Computed values

Crystal	System	Method	Remark	Result
low-density amorphous InGaZnO4 (5.53 g/cm³)	O atom (bonded to 3 In and 1 Zn; 3.24 Å from the defect) at interstitial H (charge +1; as a hydroxyl; nearest metals Zn at 2.4 Å, Zn at 2.5 Å, Zn at 2.7 Å, In at 3.1 Å and Ga at 3.4 Å)	LAK on r2SCAN geometries	such values missed their lab check; a learned potential made the glass; includes a lasting rearrangement of the glass	quadrupole coupling C_Q of ¹⁷O -2.81 MHz
amorphous In-Ga-Zn oxide (In:Ga:Zn = 1:1:2)	O atom (bonded to 1 In, 1 Ga and 1 Zn at 1.85 to 2.15 Å), defect-free, quenched sample 6	LAK on r2SCAN geometries	such values missed their lab check; a learned potential made the glass	quadrupole coupling C_Q of ¹⁷O 6.29 MHz
amorphous In-Ga-Zn oxide (In:Ga:Zn = 2:1:1)	O atom (bonded to 2 In and 2 Zn; 2.58 Å from the defect) at an O vacancy (charge +2; the missing O was bonded to 3 In and 1 Zn; nearest metals Zn at 2.1 Å, In at 2.2 Å, In at 2.8 Å, In at 2.9 Å and Ga at 3.1 Å)	HSE06 on r2SCAN geometries	such values missed their lab check; a learned potential made the glass; includes a lasting rearrangement of the glass	quadrupole coupling C_Q of ¹⁷O -2.08 MHz
indium gallium oxide (amorphous, 1 In per 5 Ga)	O atom (bonded to 3 In and 1 Ga; 3.67 Å from the defect) at interstitial H (charge +1; as a hydroxyl; nearest metals Ga at 2.3 Å, Ga at 2.4 Å, Ga at 2.5 Å, In at 3.1 Å and In at 3.2 Å)	LAK on r2SCAN geometries	such values missed their lab check; a learned potential made the glass	quadrupole coupling C_Q of ¹⁷O 2.13 MHz
amorphous multicomponent oxide with In, Ga and Zn cations in a mole ratio of 2:1:2	O atom (bonded to 3 In and 1 Zn; 3.76 Å from the defect) at interstitial H (charge +1; as a hydroxyl; nearest metals In at 2.6 Å, In at 2.7 Å, Zn at 2.7 Å, Zn at 2.8 Å and Zn at 3.0 Å)	r2SCAN meta-GGA	such values missed their lab check; a learned potential made the glass	quadrupole coupling C_Q of ¹⁷O -1.52 MHz; field-gradient asymmetry η 0.63
indium gallium oxide (amorphous, 3 In per 1 Ga)	O atom (bonded to 3 In at 2.03 to 2.10 Å), defect-free, quenched sample 4	LAK on r2SCAN geometries	such values missed their lab check; a learned potential made the glass	quadrupole coupling C_Q of ¹⁷O 4.88 MHz
amorphous multicomponent oxide with In, Ga and Zn cations in a mole ratio of 2:2:1	O atom (bonded to 2 In, 1 Ga and 1 Zn; to 1 In, 1 Ga and 1 Zn without the defect; 3.30 Å from the defect) at interstitial H (charge -1; as H on metal; nearest metals Zn at 1.6 Å, In at 2.1 Å, Ga at 2.7 Å, In at 2.8 Å and In at 3.3 Å)	r2SCAN meta-GGA	such values missed their lab check; a learned potential made the glass; usually not the lowest form at this charge; includes a lasting rearrangement of the glass	quadrupole coupling C_Q of ¹⁷O 0.84 MHz; field-gradient asymmetry η 0.76
amorphous multicomponent oxide with In, Ga and Zn cations in a mole ratio of 1:3:2	O atom (bonded to 3 Ga at 1.81 to 1.88 Å), defect-free, quenched sample 3	r2SCAN meta-GGA	such values missed their lab check; a learned potential made the glass	quadrupole coupling C_Q of ¹⁷O 4.17 MHz; field-gradient asymmetry η 0.20
gallium zinc oxide (amorphous, 2 Ga per 1 Zn)	O atom (bonded to 3 Ga; 3.01 Å from the defect) at an O vacancy holding one H (charge +1; as H on metal; the missing O was bonded to 3 Ga; nearest metals Ga at 1.8 Å, Ga at 2.0 Å, Ga at 2.3 Å, Zn at 3.2 Å and Ga at 3.3 Å)	HSE06 on r2SCAN geometries	such values missed their lab check; a learned potential made the glass	quadrupole coupling C_Q of ¹⁷O 6.63 MHz
indium zinc oxide (amorphous, 5 In per 1 Zn)	O atom (bonded to 3 In and 1 Zn; 3.90 Å from the defect) at interstitial H (charge -1; as a hydroxyl; nearest metals In at 2.4 Å, In at 2.7 Å, In at 2.7 Å, In at 2.7 Å and In at 2.8 Å)	HSE06 on r2SCAN geometries	such values missed their lab check; a learned potential made the glass; it may ionize in a larger cell; metals trap two of the electrons, and in HSE06 such forms are almost never as stable as charge +1	quadrupole coupling C_Q of ¹⁷O 2.82 MHz
gallium zinc oxide (amorphous, 1 Ga per 2 Zn)	O atom (bonded to 1 Ga and 2 Zn; 3.54 Å from the defect) at interstitial H (charge -1; as a hydroxyl; nearest metals Zn at 2.5 Å, Zn at 2.7 Å, Zn at 2.8 Å, Ga at 2.9 Å and Ga at 3.0 Å)	r2SCAN meta-GGA	such values missed their lab check; a learned potential made the glass; it may ionize in a larger cell; metals trap two of the electrons, and in HSE06 such forms are almost never as stable as charge +1	quadrupole coupling C_Q of ¹⁷O 2.60 MHz; field-gradient asymmetry η 0.65
amorphous multicomponent oxide with In, Ga and Zn cations in a mole ratio of 5:1:3	O atom (bonded to 4 In; 3.65 Å from the defect) at interstitial H (charge -1; as a hydroxyl; nearest metals Zn at 2.7 Å, In at 2.8 Å, In at 2.8 Å, In at 2.8 Å and Zn at 2.9 Å)	LAK on r2SCAN geometries	such values missed their lab check; a learned potential made the glass; it may ionize in a larger cell; metals trap two of the electrons, and in HSE06 such forms are almost never as stable as charge +1; includes a lasting rearrangement of the glass	quadrupole coupling C_Q of ¹⁷O 1.97 MHz